Computed values

Mg3YNi8 (R3m, no. 160), Ca on the Mg site (next to 4 Mg and 12 Ni), substitution level 1/12 | r²SCAN | density of states within about 0.4 eV of the Fermi level: 0.879 states/eV per atom
AcOH (R-3m, no. 166) | HISS | calculated smallest direct gap: 5.352 eV
Fe7Ni2, (0001) thin film, approx. thickness: 7 Å, orientation: {111} (parent cubic basis), substitution: Co for outermost Fe | LDA | work function: 4.69 eV
NiCu3(11-20) surface (P-6m2, no. 187), 3.7 Å slab | r²SCAN (remark: doubtful: it includes the strain energy of another functional's geometry) | surface energy: 1.93 J/m2